DFT results

- Li6PO5I (F-43m): SevenNet-l3i5 (machine-learned potential) volume 12 Å³ per atom